Computed values

Task: estimate the hybrid DFT (HSE06) result for a randomly substituted solid solution of In$_{0.5}$Sc$_{1.5}$Si$_{2}$O$_{7}$ [C2/m].
Answer: gap from the valence-band maximum to the conduction-band edge at zone-boundary k = (0, 1, 0) 6.49 eV

Q: What does r2SCAN+rVV10 give for FePdSe$_{4}$ [C2/m]?
A: The repeat distance per layer in the bulk is 5.12 angstrom and the min. interlayer contact length is 3.21 angstrom.

Task: estimate the hybrid DFT (HSE06) result for an O-for-P substitution (O$_\text{P}$) in Sr$_{2}$ZnSbP [P2$_{1}$/m].
Answer: (+/0) level relative to the valence band maximum 0.75 eV, (+/0) level's depth below the conduction band minimum 0.25 eV, (0/−) level relative to the valence band maximum 0.90 eV and (0/−) level's depth below the conduction band minimum 0.10 eV

Q: What does DFT (r2SCAN) give for Ca on Hf's site next to interstitial F in monoclinic HfO2 [P21/c] (remark: Ca_Hf–F_i can rearrange into a lower defect; F_i can rearrange into a lower defect)?
A: The association energy (positive means attraction) for Ca$_\text{Hf}$ (q = -2) + F$_\text{i}$ (q = -1) ⇌ (Ca$_\text{Hf}$–F$_\text{i}$) (q = -3) is 0.14 eV.

Q: What does r2SCAN+rVV10 with HSE06 band edges give for As vacancy in In3AlAs4 [P-43m] (remark: further charges may be stable)?
A: The full width at half maximum of the emission band at 300 K for hole capture at charge -1 is 0.33 eV.

Task: estimate the r2SCAN+rVV10 with HSE06 band edges result for a vacant Mo site (Va$_\text{Mo}$) in MoSeS [P-3m1] (in the growth that favours it most).
Answer: defect formation energy E^f for a mid-gap Fermi level 3.89 eV

Task: estimate the r2SCAN with HSE06 band edges result for O vacancy in BaZnP2O7 [P-1] (site 2i at 0.07 0.89 0.3).
Answer: full width at half maximum of the emission band at 300 K for hole capture at charge -1 0.77 eV

Q: What does r2SCAN with HSE06 band edges give for a F-for-O substitution (F$_\text{O}$) in lithium niobite (LiNbO$_{2}$) (remark: further charges may be stable)?
A: The full width at half maximum of the emission band at 300 K for hole capture at charge 0 is 0.49 eV.

Task: estimate the DFT (r2SCAN) result for Ca$_{4}$Nb$_{2}$O$_{9}$(001) [P2$_{1}$/c] (terminated by a half-occupied layer of O over CaO, from the bulk band edges).
Answer: E$_{vac}$ − E$_{VBM}$ 6.89 eV

Task: estimate the r2SCAN+rVV10 with HSE06 band edges result for a F-for-Te substitution (F$_\text{Te}$) in Ag$_{2}$GeTe$_{2}$S [Cmc2$_{1}$] (in the growth that favours it most).
Answer: defect formation energy E^f for a mid-gap Fermi level 0.94 eV

Q: What does DFT (r2SCAN) give for Ba$_{2}$Ir$_{3}$O$_{9}$(110) [I23] (terminated by O over O and Ir and, on the other side, terminated by O over Ir)?
A: The surface energy averaged over both terminations is 1.07 J m-2 and the average isotropic surface stress (positive = tensile) is 0.6 N/m.

Q: What does r2SCAN+rVV10 with HSE06 band edges give for interstitial H (H$_\text{i}$) in chalcopyrite MgSnAs$_{2}$ [I-42d]?
A: The (+/−) level relative to the valence band maximum is 1.04 eV and the (+/−) level's depth below the conduction band minimum is 0.26 eV.

Task: estimate the DFT (r2SCAN) result for the (0001) surface of BaLaZn2Ge2 [P-3m1] (ending in half a plane of Ba over ZnGe).
Answer: γ$_{surf}$ 0.88 J m-2

Q: What does r2SCAN+U give for the (010) surface of γ-CoV2O6 [P-1] (ending in O (out of 3 O) over 2 O (out of 3 O) and V)?
A: The sphere-integrated magnetic moment of the topmost cobalt atoms is 2.50 Bohr magnetons.

Q: What does DFT (r2SCAN) give for a neutral vacant Si site (Va$_\text{Si}$) in Al$_{2}$SiO$_{5}$ [Pnnm] (Si-rich)?
A: The formation energy without structural relaxation is 16.01 eV and the variation of the total magnetic moment is 2 Bohr magnetons.

Task: estimate the r2SCAN+rVV10 with HSE06 band edges result for interstitial In in ScInTe3 [Cmc21] (in the growth that favours it most) (remark: further charges may be stable).
Answer: defect formation energy E^f for a mid-gap Fermi level 1.33 eV

Task: estimate the DFT (r2SCAN) result for InF$_{3}$(0001) [R-3c] (terminated by a half-occupied layer of F over In, from the bulk band edges).
Answer: E$_{vac}$ − E$_{VBM}$ 11.77 eV

Q: What does r2SCAN with HSE06 band edges give for a F-for-O substitution (F$_\text{O}$) in Mg$_{6}$SnO$_{8}$ [Fm-3m] (site 24e at 0.24 0 0, in the growth that favours it most) (remark: further charges may be stable; The perfect crystal gains by a distortion that a defect or a carrier set off in another calculation, so it is probably unstable at 0 K, and these numbers are for the undistorted form)?
A: The defect formation energy ΔH$_{D}$,q (q = +1, E$_{F}$ = E$_{V}$) is -2.23 eV and the defect formation energy ΔH$_{D}$,q (q = -1, E$_{F}$ = E$_{V}$) is 7.79 eV.

Task: estimate the r2SCAN+rVV10 with HSE06 band edges result for a F-for-Se substitution (F$_\text{Se}$) in Sr$_{6}$SeS$_{5}$ [C2/m].
Answer: number of unpaired electrons in the +1 charge state 0.00 and number of unpaired electrons in the 0 charge state 1

Task: estimate the r2SCAN+rVV10 with HSE06 band edges result for a Cl antisite on the O site (Cl$_\text{O}$) in WO$_{2}$Cl$_{2}$ [Pmc2$_{1}$] (site 2a at 0 0.49 0.48) (remark: further charges may be stable).
Answer: (+/0) level relative to the valence band maximum 2.31 eV and (+/0) level's depth below the conduction band minimum 0.89 eV

Task: estimate the DFT (r2SCAN) result for Gd$_{2}$V$_{2}$O$_{7}$(111) [Fd-3m] (terminated by 3 O over O).
Answer: work function φ 5.13 eV

Task: estimate the r2SCAN with HSE06 band edges result for a Be antisite on the Cu site (Be$_\text{Cu}$) in Cu$_{2}$BeSnS$_{4}$ [I-42m].
Answer: (+/0) level relative to the valence band maximum 1.13 eV and (+/0) level's depth below the conduction band minimum 0.03 eV

Q: What does DFT (r2SCAN) give for Ba$_{2}$TaO$_{3}$N(100) [Cmcm] (terminated by BaO over TaON, from the bulk band edges)?
A: The E$_{vac}$ − E$_{CBM}$ is 0.90 eV.

Q: What does r2SCAN+rVV10 give for Sr$_{3}$Ag$_{4}$Sb$_{4}$(011) [Immm] (terminated by SrAg over Sb)?
A: The displacement of surface silver atoms away from the middle of the slab is -0.54 angstrom and the displacement of surface strontium atoms away from the middle of the slab is 0.03 angstrom.